Computed values

Calculations on one impact of a neutral 25 eV Ar atom on monolayer WSe2 (normal incidence, impact parameter 0.51 Å to a topmost Se and 1.48 Å to W at 1.7 Å below the top, T = 0 K) with r²SCAN molecular dynamics (remark: one trajectory, not a mean) yield a kinetic energy of the atoms that stay (at the run's end, after 373 fs) of 4.94 eV, a gain in potential energy (at the run's end, after 373 fs) of 11.91 eV and an energy carried off by the damping that stands for the surrounding solid (at the run's end, after 373 fs) of 1.08 eV.
Calculations on one impact of a neutral 25 eV Kr atom on Mo(110)(2×1)-O at half-monolayer coverage, threefold-hollow sites (θ = 0°, impact point 0.1 Å from the uppermost Mo atom, impact parameters 1.77 Å and 1.78 Å to two O atoms at +1.1 Å and +1.1 Å relative to the top, Ts = 0 K) with r²SCAN molecular dynamics (remark: one trajectory, not a mean) yield a kinetic energy of the atoms that stay (at the run's end, after 393 fs) of 5.51 eV, a gain in potential energy (at the run's end, after 393 fs) of 9.69 eV and an energy carried off by the damping that stands for the surrounding solid (at the run's end, after 393 fs) of 6.61 eV.
Calculations on one impact of a neutral 15 eV Ar atom on silicon (100) (clean p(2×2) buckled-dimer starting surface, added chlorine coverage 10.2 nm⁻²) (normal incidence, aimed 0.1 Å from the highest Si atom, on a line passing 1.85 Å from an Cl 1.0 Å above the top and 0.10 Å from an Si at the top, slab at 0 K) with r²SCAN molecular dynamics (remark: one trajectory, not a mean) yield a kinetic energy of the atoms that stay (at the run's end, after 533 fs) of 2.67 eV, a gain in potential energy (at the run's end, after 533 fs) of 6.40 eV and an energy carried off by the damping that stands for the surrounding solid (at the run's end, after 533 fs) of 3.13 eV.
With r²SCAN molecular dynamics, we obtain for one impact of a neutral 25 eV Ar atom on monolayer WS2 (perpendicular incidence, impact site 0.1 Å from the centre of the largest hollow among the top atoms, path missing one top S by 1.73 Å and another top S by 1.87 Å, slab temperature 0 K) (remark: one trajectory, not a mean) a kinetic energy of the atoms that stay (at the run's end, after 343 fs) of 4.49 eV, a gain in potential energy (at the run's end, after 343 fs) of 7.85 eV and an energy carried off by the damping that stands for the surrounding solid (at the run's end, after 343 fs) of 1.14 eV.